{"compound": "cubic Ta-Nb-V-Mo compound TaNbVMo", "space_group": "F-43m, cubic", "method": "r²SCAN", "energy of formation [eV/atom]": -0.1}
{"compound": "Zr2Nb3Ge4", "space_group": "P21/c", "method": "r²SCAN", "energy of formation [eV/atom]": -0.8}